First-principles data

GGA-PBE run on LiI (Fm-3m), (110) surface, 4.3 Å film finished: CBM depth below vacuum = 2.17 eV [experimental value: LiI (Fm-3m): electron affinity = 1.4 eV]